First-principles data

We ran r2SCAN-D4/SMD//B3LYP-D4 with no outer waters on the aqueous conversion of [La(C2O4)2(H2O)4]⁻ (dodecahedral, singlet, ligand bound by 4 carboxyl O) to [La(C2O4)2(H2O)3]⁻ (pentagonal bipyramidal, singlet, ligand bound by 4 carboxyl O) (balanced by liquid water; ligand, in any protonation state: oxalate) (remark: not checked against measurements) and found that its standard-state Gibbs free energy change (25 °C) is 4.5 kJ/mol.